Calculations on monoclinic KBaBP2O8 in #9 with r2SCAN, static, by perturbation theory yield a static SHG coefficient d for parallel polarizations in the optimal direction of 1.009 pm/V and a static powder SHG coefficient of 0.57 pm/V.
Calculations on monoclinic Sr3TiTa4O15 in #7 with r2SCAN, static, by perturbation theory yield a static SHG coefficient d for parallel polarizations in the optimal direction of 9.56 pm/V and a static powder SHG coefficient of 5.56 pm/V.
Calculations on monoclinic Ba3TiTa4O15 in #7 with r2SCAN, static, by perturbation theory yield a static SHG coefficient d for parallel polarizations in the optimal direction of 9.75 pm/V and a static powder SHG coefficient of 5.66 pm/V.